First-principles data

Formula, Space group, Theory, Formation energy [eV per atom]
ordered In0.25Ga0.75P0.25Sb0.75, No. 25, DFT-HSE06, -0.26
V3CuN, No. 221, SOGGA11, -0.55
ordered Ba0.5Sr0.5SO3, No. 148, DFT (LDA), -2.55
Au4SnIn, No. 65, DFT-PBEsol, -0.13
Ti3PtCo2, No. 123, DFT-PBEsol, -0.57
Pd2Ga2Al, No. 164, DFT-PBEsol, -0.65
Hf2TaTiN2, Amm2, DFT-PBEsol, -1.28
Rb2LaBiS4, No. 10, vdW-DF3-opt1, -1.50